DFT results

Mg₆SSeTe₄ [C2]; HSE; computed band gap 1.42 eV
HfSSe [Cm]; HSE06+D3; computed band gap 1.41 eV
CrAl4, (101) film, about 12 Å thick ({215} on the underlying tetragonal axes), with Ga for the outermost Al; HSE; computed band gap 0.00 eV
Al₇CdSr₂ [P4̄m2]; GGA-PBEsol; computed band gap 0.00 eV
Ti4CoSn [P4/mcc], (101) surface, 4.0 Å film; DFT-LDA; computed band gap 0.00 eV
AlP₃Si(001) surface [Pnma], 9.1 Å film; r²SCAN; computed band gap 0.45 eV
CuPt₂Ru₅Zn₂ [C2]; r²SCAN; computed band gap 0.00 eV
Sr4PoS3 [Pm-3m]; GGA-PBEsol; computed band gap 1.94 eV
Na₂S₃SeTa₂ [P3m1]; HISS; computed band gap 1.09 eV
Ag₃Au₈, (100) slab, about 13 Å thick ({510} on the underlying cubic axes), with Cu for the outermost Au; GGA-PBEsol; computed band gap 0.00 eV
CoGe₄Nb₄Pt₃ [Pm]; GGA-PBEsol; computed band gap 0.00 eV
HfScZn₂ [Fm3̄m]; HSE; computed band gap 0.00 eV
Mn₆MoTi₅, (001) slab, about 12 Å thick ({110} on the underlying cubic axes), with Nb for the outermost Ti; GGA-PBEsol; computed band gap 0.00 eV
Sn₂Ta(0001) surface [P6₄22], 7.4 Å film; HSE; computed band gap 0.00 eV
LaCuIn2 [Cmcm], (100) surface, 9.0 Å film; r²SCAN+SOC; computed band gap 0.00 eV
Pt₂Se₁₀SnV₂ [Cm], ultrathin sheet, 2 layers; HSE06+D3(BJ); computed band gap 0.23 eV
PbFI [P4/nmm], sheet, 2 layers; HSEsol; computed band gap 2.81 eV
Ga₂NY₄(001) surface [I4/mmm], 14.8 Å film; DFT-LDA; computed band gap 0.00 eV
Fe₄MnNi₅ [P4/m]; r²SCAN; computed band gap 0.00 eV
Cr₂O₈ScY [I4̄m2]; HSE (remark: doubtful); computed band gap 1.23 eV
FePt₄Zn [P4/mmm]; r²SCAN; computed band gap 0.00 eV
CsGaH₄(100) surface [Pnma], 14.8 Å film; HISS+SOC (remark: doubtful: the cells may differ in a second way, such as a distortion that only some of them made, so their differences needn't come from the stated change); computed band gap 6.26 eV
Ga₃Ti₂(100) surface [P4/m], 21.7 Å film; HSE; computed band gap 0.00 eV
CoGe₂Nb(100) surface [P4/nmm], 9.2 Å film; r²SCAN; computed band gap 0.00 eV